BN (boron nitride) (space group F-43m, cubic), (110) surface plane, 3.8 Å film
functional: HSEsol
ionization potential (IP): 7.16 eV

chi-Co<sub>3</sub>W, Cu<sub>Co</sub>, 1 in 18
functional: PBEsol
mean density of states in a window of roughly ±0.4 eV centred on E<sub>F</sub>: 0.820 states/eV per atom
spin polarization near the Fermi level: -5.01 %
total magnetic moment per cell: 3.227 Bohr magnetons
largest local spin magnetic moment μ<sub>spin</sub>: 0.354 Bohr magnetons

Ge (germanium), neutral V<sub>Ge</sub>, 32-atom cell, from the pure elements
functional: GFN1-xTB (tight binding)
defect formation enthalpy ΔH<sub>f</sub>: 1.15 eV
experiment: Ge (Fd-3m): vacancy formation energy = 192.9 kJ/mol, or 1.999 eV

Cd3F2Br4 (space group I4/mmm)
functional: SevenNet-l3i5+D3(BJ) (machine-learned potential)
C44: 3.35 GPa